Calculated properties

formula	symmetry	system	method	remark	result
RuAl	Pm3̄m, #221	Mn incorporated on the Al sublattice	DFT (PBEsol)	-	Mn defect site moment along the supercell's total magnetic moment 2.42 μB
electron-induced heterolytic dissociation W(CO)₄(N₂) → W(CO)₃(N₂)⁻ + CO⁺ in the gas phase	-	-	PBE0-D3(BJ)//ωB97X-D3(BJ)	not checked against measurements	thermochemical reaction threshold ΔE(0 K) 14.10 eV
gaseous acetone	-	O atom (bonded to C), isolated molecule	r2SCAN+rVV10	-	oxygen–carbon bond length 1.21 Å
calcium-doped Hf₀.₅Zr₀.₅O₂, antipolar orthorhombic phase (Pbca), 3.12% of cation sites doped, 1.56% of oxygen sites vacant as compensation	-	in-plane lattice fixed to the polar phase's (111) plane at +2% biaxial strain, most stable orientation of this phase, one Zr₁₆Hf₁₅CaO₆₃ special quasirandom structure	r2SCAN+rVV10	-	volume per cation site 34.39 Å^3; (σxx + σyy)/2 with z along the plane normal, tensile positive 7.8 GPa
biaxially strained Cl-covered Si(001)-(2×1), ε = +3.0%	-	reaction SiCl2(g) + Cl* → SiCl3* (insertion in a surface bond) at a surface Si atom, surface supercell of 2.51 nm²	ωB97M-V//r2SCAN+rVV10 with a CCSD(T) cluster correction	not checked against measurements	ΔE‡ (from the adsorbed state) 0.48 eV; transition-state energy relative to the separated reactants 0.20 eV; backward reaction barrier 2.00 eV; maximum uphill energy along the reaction pathway, from any state to any later one 0.48 eV
a-SiCN:H with 39 at.% H (modeled as Si₃₆N₂₂C₂₈H₅₄)	-	one NH3 molecule, in the limiting constriction of one cell, whose centre lies 1.88 Å from the nearest atom of the undistorted network, shortest contact 1.65 Å for H···H	transition-state theory on r2SCAN+rVV10	not checked against measurements; the glass is a bond-switching model; a lower path may be missing; uncertain by an order of magnitude or more; a real film may be far more permeable	base-10 logarithm of the gas permeability of that cell in mol/(m·s·Pa) at 200 °C in the dilute limit -17.4; base-10 logarithm of the gas permeability of that cell in mol/(m·s·Pa) at 400 °C in the dilute limit -16.8
polar orthorhombic (Pca21) ZrO2 with Y on 3.12% of the cation sites and F on 1.56% of the anion sites	-	stress-free, one quasi-random Zr31YO63F cell, single domain, axis 1 the long one and 3 along the polarization as counted from fluorite	hybrid DFT (HSE06)	not checked against measurements	d33 -1.6 pm/V; d31 -4.2 pm/V; d32 -2.5 pm/V; d15 -4.0 pm/V; d24 7.2 pm/V; effective piezoelectric coefficient d33,f of a clamped film along c -3.46 pm/V
reaction CH₃NH* → CH₃N* + H* on Ru/Si-terminated CsCl-type RuSi(110)	-	-	rev-vdW-DF2	-	r(N···H) of the scissile bond in the transition structure 1.41 Å; magnitude of the imaginary vibrational wavenumber at the saddle point, slab kept rigid 1088 1/cm; net charge on the adsorbate at the saddle point (Bader partitioning) -0.84 e; ZPE(TS) − ZPE(reactant state) -0.17 eV
a single Mo adatom on hydroxylated monoclinic HfO2(-111), with 2.3 terminal OH and 2.3 bridging OH per nm²	-	unreacted with the surface	rev-vdW-DF2	the same calculation in r2SCAN+rVV10 missed its lab check	energy required to remove the adatom from the surface to vacuum as a free atom 1.81 eV
hexagonal ReB2	P63/mmc	-	r2SCAN + Boltzmann transport	this method missed its lab check	electron mean free path in the a direction at 295 K, as the ρλ product over the electron-phonon resistivity 14.2 nm; λc at 295 K, electron mean free path from (ρλ)_c/ρph,c 21.9 nm; current-weighted average electronic mean free path in the a direction at 295 K 15.1 nm; current-weighted electron MFP along c at 295 K 24.4 nm
Ru at the Σ7 (321)[-111] symmetric tilt grain boundary in bcc Mo	-	one solute atom per 0.93 nm²	RPBE	the same calculation in r2SCAN missed its lab check	ΔE_seg for the most stable segregation site, bulk Mo substitutional reference (negative = attractive) -0.90 eV
gas-phase ion-pair formation e⁻ + SiCpCl → SiCp⁺ + Cl⁻ + e⁻	-	-	PBE0-D3(BJ)//ωB97X-D3(BJ)	not checked against measurements	thermochemical reaction threshold ΔE(0 K) 5.96 eV
dissociative electron attachment to gas-phase YH₂ yielding YH⁻ + H	-	-	r2SCAN-D4//ωB97X-D3(BJ)	not checked against measurements	thermochemical reaction threshold ΔE(0 K) 2.19 eV
SrAu3In3	Pmmn	r2SCAN structure, axes a < b < c	PBEsol + Boltzmann transport with a constant mean free path	the same calculation in r2SCAN missed its lab check; a component's sign depends on the scattering that is assumed	ordinary Hall coefficient for B ∥ a and ωcτ ≪ 1 at 295 K (RH < 0 for electrons) 0.758 ×10⁻¹⁰ m³/C; ordinary Hall coefficient R0 at 295 K in a weak field parallel to b (negative for electron-like carriers) 1.59 ×10⁻¹⁰ m³/C; normal Hall coefficient at 295 K in a weak magnetic field parallel to c (negative for n-type conduction) 1.30 ×10⁻¹⁰ m³/C; directional mean of the ordinary Hall coefficient for ωcτ ≪ 1 at 295 K (RH < 0 for electrons) 1.21 ×10⁻¹⁰ m³/C
Al	Fm-3m	free-standing 0.69 nm thick (111) film, 3 atomic layers, with 7.3 F atoms/nm² adsorbed in an ordered layer on the top face, 300 K, current along [10-1]	RPBE on rescaled r2SCAN geometries	not checked against measurements; partly reconstructed from the ideal cut	ballistic conductance divided by width (Gb/W) 13.7 G₀/nm; ballistic conductance per unit cross-sectional area 1.51 ×10¹⁵ S/m²; ratio of ballistic conductance per cross-sectional area to that of the bulk 1.05; (σ/τ)/(σ/τ)_bulk at equal constant τ 0.917; G_bal/G_bal,clean along the same crystal direction 1.28
process CoF₂(NH₂)(g) + e⁻ → CoF(NH₂)(g) + F⁺(g) + 2e⁻	-	-	PBE0-D3(BJ)//ωB97X-D3(BJ)	not checked against measurements	thermochemical reaction threshold ΔE(0 K) 20.85 eV